{"formula": "PtCu4", "sg": "C2/m", "xc": "GGA-PBEsol", "remark": "doubtful: it relaxed to a cell whose proportions differ from the given one's by over 8%", "Debye temperature from elastic constants [K]": 317.5}
{"formula": "Al2AgTi", "sg": "P-6m2", "xc": "LDA", "Debye temperature from elastic constants [K]": 457.1}
{"formula": "Mg2ZnN2", "sg": "C2/m", "xc": "HSE", "Debye temperature from elastic constants [K]": 509.9}
{"formula": "ScCdSe2", "sg": "R-3m", "xc": "HSE", "Debye temperature from elastic constants [K]": 235.5}
{"formula": "InAcSe2", "sg": "R-3m", "xc": "GGA-PBEsol", "Debye temperature from elastic constants [K]": 170.8}
{"formula": "Bi2CdZn3P2N8", "sg": "P1", "xc": "GGA-PBEsol", "Debye temperature from elastic constants [K]": 401.3}
{"formula": "Cu2BaP4", "sg": "I4/mmm", "xc": "HSE", "Debye temperature from elastic constants [K]": 333.3}
{"formula": "InAlS2", "sg": "C2/m", "xc": "GGA-PBEsol", "Debye temperature from elastic constants [K]": 257.0}
{"formula": "Mg5Cd3S6Se2", "sg": "P3m1", "xc": "GGA-PBEsol", "Debye temperature from elastic constants [K]": 257.1}
{"formula": "AuRb2I", "sg": "P4/mmm", "xc": "GGA-PBEsol", "Debye temperature from elastic constants [K]": 124.6}
{"formula": "GaCd2LiSe4", "sg": "I-4", "xc": "GGA-PBEsol", "Debye temperature from elastic constants [K]": 205.5}
{"formula": "Ni5Mo", "sg": "Cmmm", "xc": "r²SCAN", "Debye temperature from elastic constants [K]": 484.8}
{"formula": "Mg2SrF6", "sg": "P-31m", "xc": "LDA", "Debye temperature from elastic constants [K]": 438.8}
{"formula": "SnCu2Ni", "sg": "Amm2", "xc": "GGA-PBEsol", "Debye temperature from elastic constants [K]": 329.4}
{"formula": "AuAsS", "sg": "Pnma", "xc": "GGA-PBEsol", "Debye temperature from elastic constants [K]": 132.7}
{"formula": "TiIrSi2", "sg": "Pmc21", "xc": "GGA-PBEsol", "Debye temperature from elastic constants [K]": 384.8}
{"formula": "MoVC2", "sg": "R3m", "xc": "HSE12s", "Debye temperature from elastic constants [K]": 881.2}
{"formula": "Zn3MgNa2Rb2P4", "sg": "Fmm2", "xc": "PET-OMAD-S (machine-learned potential)", "Debye temperature from elastic constants [K]": 246.5}
{"formula": "AlCu2Rh", "sg": "P4/mmm", "xc": "GGA-PBEsol", "Debye temperature from elastic constants [K]": 447.7}
{"formula": "CdMgO2", "sg": "R3m", "xc": "SevenNet-0 (machine-learned potential)", "Debye temperature from elastic constants [K]": 331.5}
{"formula": "RhIrCuW", "sg": "I-4m2", "xc": "GGA-PBEsol", "Debye temperature from elastic constants [K]": 387.1}
{"formula": "NaGeNO", "sg": "Pmmn", "xc": "GGA-PBEsol", "Debye temperature from elastic constants [K]": 637.4}
{"formula": "AlGa4N2As3", "sg": "R3m", "xc": "GGA-PBEsol", "Debye temperature from elastic constants [K]": 364.4}
{"formula": "MoW2Ta2", "sg": "C2/m", "xc": "GGA-PBEsol", "Debye temperature from elastic constants [K]": 330.7}
{"formula": "VMoGe4", "sg": "C2/m", "xc": "GGA-PBEsol", "Debye temperature from elastic constants [K]": 528.6}
{"formula": "InSbO3", "sg": "R3m", "xc": "GGA-PBEsol", "Debye temperature from elastic constants [K]": 274.7}
{"formula": "MgNi4Sb", "sg": "C2/m", "xc": "GGA-PBEsol", "Debye temperature from elastic constants [K]": 319.4}
{"formula": "Cu2ScNaCl6", "sg": "R-3", "xc": "MACE-MPA-0 (machine-learned potential)", "Debye temperature from elastic constants [K]": 211.7}
{"formula": "Ca2AsP7", "sg": "P1", "xc": "GGA-PBEsol", "Debye temperature from elastic constants [K]": 327.6}
{"formula": "CaZn2PCl3", "sg": "Pm", "xc": "GGA-PBEsol", "Debye temperature from elastic constants [K]": 218.5}
{"formula": "Cu2AuLa", "sg": "R3m", "xc": "GGA-PBEsol", "Debye temperature from elastic constants [K]": 217.8}
{"formula": "NaGeP", "sg": "P3m1", "xc": "GGA-PBEsol", "Debye temperature from elastic constants [K]": 337.8}